Calculated properties

CuSnSb(11-20) slab (space group P3m1), film thickness 6.1 Å by DFT-PBEsol => average nearest-neighbor distance 2.587 Å, film thickness t from the outermost nuclear positions 4.977 Å, minimum atomic pair distance r_min 2.472 Å
beta-tridymite silicon(IV) oxide (space group P63/mmc) by DFT-PBEsol => electron band mass 0.59 m₀; vs observed: SiO2 (amorphous): electron mass 0.5 m_e (film, tunnelling effective mass, thermally grown thin oxide, Fowler-Nordheim tunnelling)